DFT results

- m-HfO2, Ba_Hf-Nb_Hf, charge 0, spin 1/2, about C1 symmetry, nucleus: Nb with 7 O at 1.82 to 2.28 Å, part of the defect, 4.68 Å from the atom with the most spin: DD-PBE0 on HSE06 geometries (remark: this charge is never the stable one) ∫(ρ↑ − ρ↓) dV over the atom's Voronoi cell 0.000 electrons
- 4H-SiC, O_C-Si_C, 4H polytype, charge +1, spin 1/2, on the hexagonal site of C and the quasi-cubic site of C, about Cs symmetry, nucleus: Si with 3 C at 1.87 Å, with the most spin: r2SCAN on HSE06 geometries (remark: this charge is never the stable one) ∫(ρ↑ − ρ↓) dV over the atom's Voronoi cell 0.485 electrons
- alpha-Ge, Cu_Ge center, at the measured lattice, charge -2, spin 1/2, about Cs symmetry, nucleus: Ge with 4 Ge at 2.45 to 2.47 Å, 5.95 Å from the atom with the most spin, mean of 2 alike: r2SCAN on HSE06 geometries (remark: probably depends on the cell's size; sensitive to the k-mesh) ∫(ρ↑ − ρ↓) dV over the atom's Voronoi cell 0.037 electrons
- β-Si3N4 (space group P63/m), O on N's site next to Si on N's site, charge -1, spin 1/2, on the N site with 3 Si at a mean 1.74 Å and the N site with 3 Si at a mean 1.74 Å, about C1 symmetry, nucleus: Si with 3 N at 1.75 to 1.76 Å and 1 Si at 2.19 Å, 2.86 Å from the atom with the most spin: HSE ∫(ρ↑ − ρ↓) dV over the atom's Voronoi cell 0.013 electrons, N_s↑ − N_s↓ in the atom's PAW sphere 0.004 electrons, p-orbital spin population in the atom's PAW sphere 0.004 electrons, atomic d spin population ρ_d (PAW sphere) 0.001 electrons
- diamond (C), Na_C center, charge -2, spin 1/2, about C3v symmetry, nucleus: C with 4 C at 1.47 to 1.56 Å and 1 Na at 2.46 Å, 1.47 Å from the atom with the most spin, mean of 3 alike: r2SCAN on HSE06 geometries ∫(ρ↑ − ρ↓) dV over the atom's Voronoi cell -0.008 electrons
- HfZrO4 (space group Pc), Ti_Hf-H_i, polar orthorhombic phase, Hf and Zr in alternate (001) planes, charge -2, spin 1/2, about C1 symmetry, nucleus: Ti with 7 O at 2.05 to 2.51 Å, part of the defect and with the most spin: HSE ∫(ρ↑ − ρ↓) dV over the atom's Voronoi cell 0.917 electrons, N_s↑ − N_s↓ in the atom's PAW sphere 0.005 electrons, p-orbital spin population in the atom's PAW sphere 0.006 electrons, atomic d spin population ρ_d (PAW sphere) 0.884 electrons
- zinc-blende GaP (space group F-43m), N_P-V_Ga, charge -1, spin 1, about C3v symmetry, nucleus: Ga with 4 P at 2.36 to 2.39 Å, 2.36 Å from the atom with the most spin, mean of 6 alike: r2SCAN on HSE06 geometries ∫(ρ↑ − ρ↓) dV over the atom's Voronoi cell 0.017 electrons
- rutile TiO2 (space group P42/mnm), Os on Ti's site, charge +1, spin 3/2, about D2h symmetry, nucleus: Os with 6 O at 1.94 to 1.96 Å, part of the defect and with the most spin: HSE ∫(ρ↑ − ρ↓) dV over the atom's Voronoi cell 2.026 electrons, N_s↑ − N_s↓ in the atom's PAW sphere 0.109 electrons, p-orbital spin population in the atom's PAW sphere 0.016 electrons, atomic d spin population ρ_d (PAW sphere) 2.057 electrons, f component of the site's PAW-sphere spin magnetisation -0.021 electrons